Computed values

| Crystal | Symmetry | System | Functional | Remark | Result |
|---|---|---|---|---|---|
| hexagonal niobium disilicide | P6₂22 | osmium impurity atoms dissolved, rich limits from the elemental reference phases or the onset of spontaneous vacancy formation, neglecting secondary compound phases | r²SCAN | this method missed its lab check; this route is in doubt | equilibrium activation energy Q for diffusion via Nb vacancies in the Nb-rich limit, measured from its lowest-energy site 8.78 eV; equilibrium activation energy for diffusion by the Nb vacancy mechanism, relative to its most stable site (Si-rich limit) 7.18 eV |
| tetragonal Nb₄N₃ | I4/mmm | iridium impurity atoms dissolved, rich limits from the elemental reference phases or the onset of spontaneous vacancy formation, neglecting secondary compound phases | optB86b-vdW on r2SCAN geometries | the same calculation in r2SCAN missed its lab check; this route is in doubt | equilibrium activation energy Q for diffusion via Nb vacancies in the Nb-rich limit, measured from its lowest-energy site 5.03 eV; equilibrium activation energy for diffusion by the Nb vacancy mechanism, relative to its most stable site (N-rich limit) 3.01 eV |
| hexagonal niobium nitride | P-6m2 | osmium impurity atoms dissolved, rich limits from the elemental reference phases or the onset of spontaneous vacancy formation, neglecting secondary compound phases | r²SCAN | this method missed its lab check | equilibrium activation energy Q for diffusion via Nb vacancies in the Nb-rich limit, measured from its lowest-energy site 5.82 eV; equilibrium activation energy for diffusion by the Nb vacancy mechanism, relative to its most stable site (N-rich limit) 3.16 eV |
| cubic niobium carbide | Fm-3m | gold impurity atoms dissolved, rich limits from the elemental reference phases or the onset of spontaneous vacancy formation, neglecting secondary compound phases | optB86b-vdW on r2SCAN geometries | the same calculation in r2SCAN missed its lab check; this route is in doubt | equilibrium activation energy Q for diffusion via Nb vacancies in the Nb-rich limit, measured from its lowest-energy site 7.24 eV; equilibrium activation energy for diffusion by the C vacancy mechanism, relative to its most stable site (Nb-rich limit) 3.32 eV; equilibrium activation energy for diffusion by the Nb vacancy mechanism, relative to its most stable site (C-rich limit) 6.87 eV; equilibrium activation energy Q for diffusion via C vacancies in the C-rich limit, measured from its lowest-energy site 3.45 eV |